Calculated properties

Formula & Case & Theory & Remark & Result \\
\hline
BH₃ adsorbed on Ir(111)-(2×2)-O with 0.25 ML O in fcc hollows & coverage 0.98 per nm², intact & rev-vdW-DF2 & not checked against measurements; counts from the monomer, though the vapour can be largely dimers; at best metastable, as a reacted form is lower in r2SCAN+rVV10 & E_slab+ads − E_slab − E_ads,free -1.61 eV \\
HCl adsorbed at the bare (110) facet of IrO₂ & coverage 0.83 per nm², intact & vdW-DF2 & the same calculation in r2SCAN+rVV10 missed its lab check; the search probably missed a loosely bound state; distant slab atoms move, so it may depend on the cell's size; the thin slab distorts; at best metastable, as a reacted form is lower in r2SCAN+rVV10; a bond of the surface opens & E_slab+ads − E_slab − E_ads,free 2.72 eV \\
SiCl₄ on clean monoclinic ZrO₂(001) & coverage 0.93 per nm², intact & r2SCAN+rVV10 & not checked against measurements; the surface is metastable, as it has a lower form; at best metastable, as a reacted form is lower in r2SCAN+rVV10 & E_slab+ads − E_slab − E_ads,free -1.77 eV \\
3-hexyne adsorbed on Si(100)-(2×1), with one H on each dimer atom & coverage 0.85 per nm², intact & r2SCAN+rVV10 & not checked against measurements; at best metastable, as a reacted form is lower in r2SCAN+rVV10 & E_slab+ads − E_slab − E_ads,free -0.36 eV \\
ZnEt2 adsorbed on a free sheet of graphene & coverage 0.77 per nm², intact & RPBE-D3//r2SCAN+rVV10 & not checked against measurements & E_slab+ads − E_slab − E_ads,free -0.52 eV \\
GeCl₂ on hydroxylated α-Al₂O₃(0001) with 15.3 bridging OH per nm² & coverage 0.73 per nm², intact & HSE06-D3//r2SCAN+rVV10 & not checked against measurements & E_slab+ads − E_slab − E_ads,free -1.69 eV \\
Si(nPr)(OMe)3 adsorbed on TiN(111), with a full layer of NH in the places of the next N & coverage 0.68 per nm², intact & vdW-DF2 & not checked against measurements; an idealized termination & E_slab+ads − E_slab − E_ads,free -0.69 eV \\
CF3COOH adsorbed on β-Si3N4(0001) with 6.0 F and 6.0 NH per nm² & coverage 0.67 per nm², intact & rev-vdW-DF2//r2SCAN+rVV10 & not checked against measurements & E_slab+ads − E_slab − E_ads,free -0.52 eV \\
CH₃CH₂CH₃ adspecies on the Si termination of NiSi₂(111) & - & optB88-vdW//rev-vdW-DF2 & the same calculation in rev-vdW-DF2 missed its lab check & chemisorption or physisorption energy (negative if bound) -0.37 eV; formation energy relative to CH₄(g) and H₂(g) 0.97 eV \\
ethanethiol on the clean Co(0001) surface & coverage 1.19 per nm², intact & vdW-DF2 & the same calculation in r2SCAN+rVV10 missed its lab check; at best metastable, as a reacted form is lower in r2SCAN+rVV10 & E_slab+ads − E_slab − E_ads,free -0.55 eV \\
MgCp2 adsorbed on amorphous HfO2 with 6.7 OH per nm² & coverage 0.84 per nm², intact & RPBE-D3//r2SCAN+rVV10 & not checked against measurements; partly dissociated, with a bond stretched by over 18%; one small patch, and a learned potential made the glass & E_slab+ads − E_slab − E_ads,free -1.54 eV \\
HfCp2Me2 adsorbed on α-cristobalite SiO2(101) with 2.4 OSiMe3 and 2.4 OH per nm² & coverage 0.61 per nm², intact & RPBE-D3//r2SCAN+rVV10 & not checked against measurements; one of several forms of this termination & E_slab+ads − E_slab − E_ads,free -0.57 eV \\
SiH₃N(CH₃)₂ on Ru/Si-terminated RuSi(110) (CsCl prototype) & - & r2SCAN+rVV10//rev-vdW-DF2 & the same calculation in rev-vdW-DF2 missed its lab check & chemisorption or physisorption energy (negative if bound) -2.32 eV; formation energy (gas-phase reference states: CH₄, NH₃, SiH₄, H₂) -0.47 eV \\
N2H4 adsorbed on a free monolayer of h-BN & coverage 0.74 per nm², intact & RPBE-D3//r2SCAN+rVV10 & not checked against measurements & E_slab+ads − E_slab − E_ads,free -0.22 eV \\
H₂S/F-covered AlN(0001), 3 F per 4 top Al & coverage 1.00 per nm², intact & RPBE-D3//r2SCAN+rVV10 & not checked against measurements; the slab has an unscreened polarization field; a bond of the surface opens & E_slab+ads − E_slab − E_ads,free -1.73 eV \\
BH2OH adsorbed on Mo(111) & - & RPBE//rev-vdW-DF2 & the same calculation in rev-vdW-DF2 missed its lab check & chemisorption or physisorption energy (negative if bound) -1.16 eV; energy of formation from BH₃(g), H₂O(g) and H₂(g) -2.46 eV \\